We ran vdW-DF-C09 on Cd₂VZn (P4/mmm) and found that its calculated energy band gap is 0.00 eV.